HfB2 (P6/mmm), Si on B's site, rich limits set by the pure elements or spontaneous vacancies, ignoring other compounds by RPBE on r2SCAN geometries (remark: not checked against measurements; may not be converged with the cell's size) -> Si impurity formation energy in the Hf-rich limit, referenced to bulk Si 1.23 eV, Si impurity formation energy in the B-rich limit, referenced to bulk Si 2.69 eV
cubic ZrN (No. 225), substitutional Ir on the N site, rich limits from the elemental reference phases or the onset of spontaneous vacancy formation, neglecting secondary compound phases by RPBE on r2SCAN geometries (remark: not checked against measurements) -> Ir impurity formation energy in the Zr-rich limit, referenced to bulk Ir 2.86 eV, Ir impurity formation energy in the N-rich limit, referenced to bulk Ir 4.83 eV
hexagonal TaN (No. 187), substitutional Au on the N site by optB86b-vdW on r2SCAN geometries (remark: not checked against measurements; may not be converged with the cell's size) -> solution energy of Au relative to bulk Au and N₂ 11.81 eV
trigonal Ta₂C (No. 164), substitutional vanadium on the Ta site, rich limits from the elemental reference phases or the onset of spontaneous vacancy formation, neglecting secondary compound phases by r2SCAN meta-GGA (remark: not checked against measurements) -> V impurity formation energy in the Ta-rich limit, referenced to bulk V 0.51 eV, V impurity formation energy in the C-rich limit, referenced to bulk V -0.58 eV
cubic NbC (No. 225), substitutional Bi on the Nb site by r2SCAN meta-GGA (remark: not checked against measurements) -> defect formation energy of dissolved Bi, chemical potentials fixed by bulk Bi and bulk Nb 7.60 eV
NbB2 (P6/mmm), interstitial Be by r2SCAN meta-GGA (remark: not checked against measurements; the ideal crystal is unstable in this method; it pushes an atom of B off its site) -> Be defect formation energy (reference: elemental bulk Be) 5.02 eV
amorphous SiOₓ with x = 1.75 (modelled as Si40O70), one HF molecule, at one cell's lowest site, centred 2.57 Å from the nearest atom of the undisturbed glass, closest contact H to O 1.64 Å by r2SCAN on r2SCAN+rVV10 geometries (remark: not checked against measurements; the glass is a bond-switching model) -> solution energy (relative to the free gas, negative if bound) -0.42 eV
cubic RuTi (No. 221), substitutional Au on the Ti site, rich limits from the elemental reference phases or the onset of spontaneous vacancy formation, neglecting secondary compound phases by r2SCAN meta-GGA (remark: not checked against measurements; may not be converged with the cell's size) -> Au impurity formation energy in the Ru-rich limit, referenced to bulk Au 0.76 eV, Au impurity formation energy in the Ti-rich limit, referenced to bulk Au 2.46 eV
orthorhombic TiSi (No. 62), substitutional Bi on the Ti site, rich limits from the elemental reference phases or the onset of spontaneous vacancy formation, neglecting secondary compound phases by optB86b-vdW on r2SCAN geometries (remark: not checked against measurements) -> Bi impurity formation energy in the Ti-rich limit, referenced to bulk Bi 5.59 eV, Bi impurity formation energy in the Si-rich limit, referenced to bulk Bi 4.04 eV
Ti atom inserted into amorphous TiB₂, optimized from starting points in the largest free-volume pockets, avg. over sites by PBEsol on r2SCAN geometries (remark: not checked against measurements; a learned potential made the glass; the glass settled further at some sites) -> formation energy in the Ti-rich limit (bulk Ti reference) -1.78 eV
tetragonal TiTaN₂ (No. 141), Na interstitial, ordered phase of the alloy by PBEsol on r2SCAN geometries (remark: not checked against measurements; it pushes an atom of Ti off its site) -> Na defect formation energy (reference: elemental bulk Na) 9.25 eV
IrAl (Pm-3m), He trapped at a vacancy of Ir, He next to 8 Al and 6 Ir, including the vacancy's formation, He taken from He gas, removed Ir referred to the pure element by RPBE on rescaled r2SCAN geometries (remark: not checked against measurements; the real crystal is probably full of vacancies, unlike this ideal one) -> solution energy E_sol excluding zero-point energy 2.25 eV, solution energy including r2SCAN zero-point energy 2.35 eV